## rhombohedral RbTlBr₃ (rubidium thallium bromide) (R3̄), Cs dopant on a Rb site (CsRb), 1 in 6
CAM-B3LYP results
calculated gap between the highest occupied and lowest unoccupied levels: 4.428 eV

## orthorhombic CaZrF₆ (calcium hexafluorozirconate) (Cmme), neutral vacancy on the Ca sublattice (VCa), 32-atom cell
r2SCAN50 results
calculated gap between the highest occupied and lowest unoccupied levels: 6.429 eV
total spin moment m_s of the cell: 2 μB
largest local spin magnetic moment μ_spin: 0.510 μB

## Cu2Te2O5Cl2 (P-4), Br substituting for Cl, 1 in 8
HSEsol results
remark: not the ground state
calculated gap between the highest occupied and lowest unoccupied levels: 2.908 eV
total spin moment m_s of the cell: 8 μB
largest local spin magnetic moment μ_spin: 0.724 μB

## TiSn3S5Se3 (Pm), Bi substituting for S (site 1 of 5), 20% Bi
HSE06+D3(BJ) results
calculated gap between the highest occupied and lowest unoccupied levels: 0.000 eV

## orthorhombic CuB₄O₇ (copper tetraborate) (Cmcm)
DD-RSH-CAM results
calculated gap between the highest occupied and lowest unoccupied levels: 9.108 eV
largest local spin magnetic moment μ_spin: 0.900 μB

## orthorhombic Hf₂TiVO₈ (hafnium titanium vanadium oxide) (Pmmm)
N12-SX results
calculated gap between the highest occupied and lowest unoccupied levels: 2.538 eV
largest local spin magnetic moment μ_spin: 0.966 μB

## Sb₂SSeTe, Ge dopant on a Sb site (GeSb) (site 4 of 6) in a sheet, 1 in 18
HSE06 results
calculated gap between the highest occupied and lowest unoccupied levels: 0.000 eV

## cinnabar-type CdTe (P3121)
AM05 results
calculated gap between the highest occupied and lowest unoccupied levels: 0.038 eV

## monoclinic AgCd₂GaSe₄ (silver cadmium gallium selenide) (Cm), neutral vacancy on the Ag sublattice (VAg), 32-atom cell
LDA results
calculated gap between the highest occupied and lowest unoccupied levels: 0.000 eV

## MgCdZn2Se4 (P3m1), In substituting for Zn (site 1 of 2), 1 in 8
HSE06 results
calculated gap between the highest occupied and lowest unoccupied levels: 0.000 eV

## HfPtSi (Pnma), Nb substituting for Hf, 1 in 8
HSE06 results
calculated gap between the highest occupied and lowest unoccupied levels: 0.000 eV

## monoclinic HgCdSSe (Cm), Bi dopant on a S site (BiS) (site 1 of 4), 1 in 8
r2SCAN+D3(BJ)-ATM results
calculated gap between the highest occupied and lowest unoccupied levels: 0.000 eV